Simulation summary

Compound  Space group  Theory  Result
BiMg30NiO32  Pmmm  r2SCAN+U  nearest-neighbour Mg–O distance 1.99 Å; nearest-neighbour Ni–O distance 2.16 Å; nearest-neighbour Bi–O distance 2.25 Å
C$_5$H$_8$N$_2$O$_5$  P$\bar{1}$  r2SCAN+rVV10  nearest-neighbour H–O distance 1.00 Å; nearest-neighbour H–N distance 1.01 Å; nearest-neighbour C–H distance 1.09 Å; nearest-neighbour C–O distance 1.22 Å
Fe$_3$NbO$_{24}$P$_6$  R3  r2SCAN+U  nearest-neighbour P–O distance 1.52 Å; nearest-neighbour Nb–O distance 1.95 Å; nearest-neighbour Fe–O distance 1.96 Å
HfNi15Si4  P4/mmm  DFT (r2SCAN)  nearest-neighbour Ni–Si distance 2.43 Å; closest Ni–Ni contact distance 2.44 Å; nearest-neighbour Hf–Ni distance 2.49 Å
intermetallic HfCuZn  Immm  DFT (r2SCAN)  nearest-neighbour Cu–Zn distance 2.47 Å; nearest-neighbour Hf–Cu distance 2.87 Å
potassium calcium osmium oxide (K$_3$Ca$_2$OsO$_6$)  C2/m  DFT (r2SCAN)  nearest-neighbour Os–O distance 2.01 Å; nearest-neighbour Ca–O distance 2.35 Å; nearest-neighbour K–O distance 2.64 Å
AlBi2Y6  P-62m  r2SCAN+rVV10  nearest-neighbour Y–Al distance 2.99 Å; nearest-neighbour Y–Bi distance 3.18 Å
calcium zinc fluoride (CaZn$_2$F$_6$)  C2/m  DFT (r2SCAN)  nearest-neighbour Zn–F distance 1.97 Å; nearest-neighbour Ca–F distance 2.26 Å
calcium zirconium ruthenium oxide (Ca$_2$ZrRuO$_6$)  P2$_1$/c  DFT (r2SCAN)  nearest-neighbour Ru–O distance 1.99 Å; nearest-neighbour Zr–O distance 2.08 Å; nearest-neighbour Ca–O distance 2.34 Å
intermetallic FeCo$_4$Ni$_7$  P$\bar{1}$  DFT (r2SCAN)  closest Co–Co contact distance 2.43 Å; nearest-neighbour Co–Ni distance 2.43 Å; closest Ni–Ni contact distance 2.44 Å; nearest-neighbour Fe–Ni distance 2.46 Å
C$_7$H$_8$N$_2$O  C2/c  r2SCAN+rVV10  nearest-neighbour H–N distance 1.04 Å; nearest-neighbour C–H distance 1.08 Å; nearest-neighbour C–O distance 1.23 Å; nearest-neighbour C–N distance 1.33 Å
erbium antimonide (Er$_4$Sb$_3$)  I$\bar{4}$3d  r2SCAN+rVV10  nearest-neighbour Er–Sb distance 3.02 Å
intermetallic RuRh$_6$Pt  P4/mmm  DFT (r2SCAN)  closest Rh–Rh contact distance 2.66 Å; nearest-neighbour Ru–Rh distance 2.66 Å; nearest-neighbour Rh–Pt distance 2.69 Å
Tl2P2S6  Immm  DFT (r2SCAN)  nearest-neighbour P–S distance 1.98 Å; nearest-neighbour Tl–S distance 3.36 Å
intermetallic Mn$_3$CuAl$_4$  P4/mmm  DFT (r2SCAN)  nearest-neighbour Cu–Al distance 2.58 Å; nearest-neighbour Mn–Al distance 2.64 Å
Hg$_2$P$_2$O$_7$·2H$_2$O  P$\bar{1}$  DFT (r2SCAN)  nearest-neighbour H–O distance 0.98 Å; nearest-neighbour P–O distance 1.50 Å; nearest-neighbour Hg–O distance 2.16 Å